Within DD-r2SCANH with spin-orbit coupling, Na3SbO4 in P2/c is found to have an excess of the least direct gap over the band gap by DD-r2SCANH of 0.01 eV.
Ag3Al5S9 in C2, No. 5 was studied in DD-r2SCANH with spin-orbit coupling, where its excess of the least direct gap over the band gap by DD-r2SCANH equals 0.04 eV.
PbCdS2 in R-3m was studied in DD-r2SCANH with spin-orbit coupling, where its excess of the least direct gap over the band gap by DD-r2SCANH equals 0.23 eV.
Within DD-r2SCANH with spin-orbit coupling, IrAsTe in P213, No. 198 is found to have an excess of the least direct gap over the band gap by DD-r2SCANH of 0.54 eV.
LiScSiO4 in Pnma was studied in DD-r2SCANH, where its excess of the least direct gap over the band gap by DD-r2SCANH equals 0.00 eV.
Within DD-r2SCANH, LiScTiO4 in P4122 is found to have an excess of the least direct gap over the band gap by DD-r2SCANH of 0.00 eV.
Within DD-r2SCANH, LiAlO2 in P41212 is found to have an excess of the least direct gap over the band gap by DD-r2SCANH of 0.00 eV.
Within DD-r2SCANH with spin-orbit coupling, AgZn2AlTe4 in I-42m, No. 121 is found to have an excess of the least direct gap over the band gap by DD-r2SCANH of 0.00 eV.
La3IrO6 in R-3, No. 148 was studied in DD-r2SCANH with spin-orbit coupling, where its excess of the least direct gap over the band gap by DD-r2SCANH equals 0.03 eV.
Within DD-r2SCANH with spin-orbit coupling, beta-gallium oxide in C2/m, No. 12 is found to have an excess of the least direct gap over the band gap by DD-r2SCANH of 0.00 eV.
Within DD-r2SCANH with spin-orbit coupling, CsAsO3 in Pbcm is found to have an excess of the least direct gap over the band gap by DD-r2SCANH of 0.02 eV.
Ta3O7Br in Cmcm was studied in DD-r2SCANH with spin-orbit coupling, where its excess of the least direct gap over the band gap by DD-r2SCANH equals 0.06 eV.